Computed values

substitutional C on the O site plus added F near the a-SiO2/a-InGaZnO4 heterointerface (interface model 2), 4.0 Å into the amorphous InGaZnO4 from interface 1 by TASK (remark: one site in one model; shallow levels aren't counted; includes a wider rearrangement of the stack) => stable defect charge at EF − EV = 0, with EV that of a-InGaZnO4 3 e, stable defect charge for the Fermi level at the bottom of the conduction band of amorphous InGaZnO4 1 e
O vacancy plus added SH near the interface between amorphous Al2O3 and the amorphous InGaZnO4 beneath it, 0.6 Å into the amorphous Al2O3 from interface 1 by HISS (remark: one site in one model; shallow levels aren't counted; the passivant doesn't stay bonded at the defect; includes a wider rearrangement of the stack) => stable defect charge at EF − EV = 0, with EV that of a-InGaZnO4 4 e, stable defect charge for the Fermi level at the bottom of the conduction band of amorphous InGaZnO4 1 e